substrate-free ZrO₂ film 6 cation layers thick, cut parallel to the (1̄11) plane of the monoclinic P21/c crystal, bare slab, 1 Mg_Zr + 1 V_O per 44 Å² cell, Mg in the 2nd cation layer; PBEsol on r²SCAN+rVV10 geometries (remark: not checked against measurements; includes a move of the O vacancy to the surface); Mg incorporation energy from rock salt MgO with monoclinic ZrO₂ formed: 1.208 eV per Mg; change in the vacuum level difference across the slab relative to the undoped slab (surface closer to the dopants minus surface farther away): -0.61 eV